[r²SCAN] Hf3TiNb2N6 (C2/m), +3% uniaxial strain along [001]: lattice constant a = 13.70 Å, lattice constant b = 3.110 Å, lattice constant c = 6.475 Å, density = 10.61 g/cm³, mean distance to the nearest neighbour = 2.186 Å, shortest distance from Hf to its first shell of neighbours = 2.163 Å
[GGA-PBEsol] PtPdSi2 (Pmn21), +1.2% uniaxial strain along [100]: lattice constant a = 3.577 Å, lattice constant b = 5.529 Å, lattice constant c = 5.961 Å, density = 10.07 g/cm³, mean distance to the nearest neighbour = 2.422 Å, shortest distance from Pd to its first shell of neighbours = 2.412 Å
[r²SCAN] Ta₂NbVO₁₀ (No. 6), +1% biaxial strain in the (100) plane: lattice constant a = 3.898 Å, lattice constant b = 3.818 Å, lattice constant c = 12.83 Å, density = 5.790 g/cm³, mean distance to the nearest neighbour = 1.846 Å, shortest distance from V to its first shell of neighbours = 1.604 Å
[GGA-PBE] Al2S3 (R-3c), +2% biaxial strain in the (0001) plane: lattice constant a = 6.195 Å, lattice constant c = 16.27 Å, density = 2.767 g/cm³, mean distance to the nearest neighbour = 2.422 Å, shortest distance from S to its first shell of neighbours = 2.422 Å, longest distance from S to its first shell of neighbours = 2.484 Å; vs measured: unstrained Al2S3 (γ, R-3c): density 2.36 g/cm³